La2MnZnN (P4/mmm) by r2SCAN meta-GGA -> E$_{form}$ -0.75 eV per atom